Computed values

formula & method & remark & nearest-neighbor Cu-Cu distance (shortest) [Å] \\
\hline
Σ27 (115)[1-10] symmetric tilt grain boundary in fcc Cu & r2SCAN & may depend on the cell's size & 2.41 \\